DFT results

| Formula | Space group | System | Method | Remark | Result |
|---|---|---|---|---|---|
| Ga4N3P | - | (11-20) film, about 8 Å thick (on the ordered crystal's own axes), with As for the outermost P | PBEsol | - | electron affinity 4.37 eV |
| MgLa3Pt2AuIn2 | Amm2 | Ge_In defect, sublattice concentration 1/8 | r²SCAN | - | substitutional energy 0.15 eV |
| Sb3Se4 | R-3m | Va_Se^{0} defect (3-fold site), Se-rich limit, 49-atom supercell | PET-OMat-S (machine-learned potential) | doubtful: it includes the strain energy of another functional's geometry | E_f 1.44 eV |
| alpha-niobium dioxide | I4_1/a | H_i^{0} defect, O-rich limit, 48-atom supercell | HSE06 | doubtful: it includes the strain energy of another functional's geometry | E_f 1.24 eV |